Simulation summary

PBE predicts that tungsten molybdenum oxide (W2MoO9) (Cmmm) (+2% strain along the [100] axis, no transverse cell relaxation) (remark: doubtful: the gap is so narrow that the bands may be inverted) has a hole mass (harmonic mean over directions) of 1.993 m_e. r²SCAN predicts that CdZn2Te3 (C2221) (+1.5% biaxial strain in the (100) plane) has a hole mass (harmonic mean over directions) of 0.235 m_e, an energy relative to the unstrained cell of 2.186 meV/atom and a mean in-plane stress, positive in tension of 0.797 GPa. WC predicts that scandium yttrium aluminum nitride (Sc2Y2AlN5) (C2/m) (remark: doubtful: the gap is so narrow that the bands may be inverted) has a hole mass (harmonic mean over directions) of 0.399 m_e. LDA gives cadmium tin chloride (CdSnCl4) (C2/m) (lattice parameters set to PbSnCl4 values) (remark: doubtful) a hole mass (harmonic mean over directions) of 2.418 m_e. GFN1-xTB (tight binding) gives WMo3S2Se6 (Cm) (-4.5% biaxial strain in the (100) plane, other dimensions held) (remark: doubtful: it relaxed to a cell whose proportions differ from the given one's by over 8%) a hole mass (harmonic mean over directions) of 1.035 m_e, an energy relative to the unstrained cell of 45.54 meV/atom and a mean in-plane stress, positive in tension of -9.259 GPa. LDA predicts that H2 O4 Se1 (P2_12_12_1) (remark: doubtful) has a hole mass (harmonic mean over directions) of 4.410 m_e. LDA predicts that ordered K3Ta0.5Nb0.5O8 (C2) (remark: doubtful) has a hole mass (harmonic mean over directions) of 3.972 m_e. LDA gives a sheet of Cd3ZnBr8 (on the lattice of Cd3ZnCl8) a hole mass (harmonic mean over directions) of 0.585 m_e.